Within DFT (LDA), ZnHfS3 (R-3c) is found to have an electron effective mass of 0.36 m0.